First-principles data

WMoRuNi (Pmmm), neutral W-on-Ni antisite, 32-atom cell, from the pure elements
functional: N12
remark: doubtful: it includes the strain energy of another functional's geometry
ΔE_f: 1.48 eV

Sc3GaAl2N6 (P-3m1), neutral Sc vacancy (site 1 of 2), 48-atom cell, from the pure elements
functional: DFT-r2SCAN
ΔE_f: 9.25 eV

Sc3Rh2Ag (#123), neutral vacancy on the Ag sublattice, 24 atoms per supercell, pure elements as reference
functional: DFT-HSE06
remark: doubtful: it includes the strain energy of another functional's geometry
ΔE_f: 1.19 eV

Pb2CdSnSe4 (#166), neutral Pb on the Sn site, 32 atoms per supercell, pure elements as reference
functional: DFT-HSE06
ΔE_f: -0.41 eV

CaCuSn (#62), neutral vacancy on the Sn sublattice, 24 atoms per supercell, pure elements as reference
functional: PET-OMat-S (machine-learned potential)
ΔE_f: 1.96 eV

spinel NiCo2S4, neutral vacancy on the Ni sublattice, 28 atoms per supercell, pure elements as reference
functional: DFT-PBEsol
ΔE_f: 1.81 eV

CaLaAgSe3 (#63), neutral Ag on the La site, 36 atoms per supercell, pure elements as reference
functional: DFT-PBEsol
remark: doubtful: the cell's symmetry or starting geometry may have kept it from a lower structure
ΔE_f: 6.39 eV

NaLiPo (#129), neutral vacancy on the Po sublattice, 24 atoms per supercell, pure elements as reference
functional: DFT-r2SCAN
ΔE_f: 3.83 eV

TaW3SSe7 (#6), neutral vacancy on the Se sublattice (site 2 of 7), 24 atoms per supercell, pure elements as reference
functional: PET-OMAD-S (machine-learned potential)
remark: doubtful: it includes the strain energy of another functional's geometry
ΔE_f: 3.53 eV

YCu7O12 (#204), neutral vacancy on the O sublattice, 40 atoms per supercell, pure elements as reference
functional: DFT (LDA)
remark: doubtful: it includes the strain energy of another functional's geometry
ΔE_f: 1.49 eV

Ba4ScBi3O12 (#229), neutral Sc on the Bi site, 40 atoms per supercell, pure elements as reference
functional: DFT-r2SCAN
ΔE_f: -6.95 eV

ordered Ga0.75Al0.25Sb (#115), neutral Ga self-interstitial, 32 atoms per supercell, pure elements as reference
functional: DFT-PBEsol
ΔE_f: 1.48 eV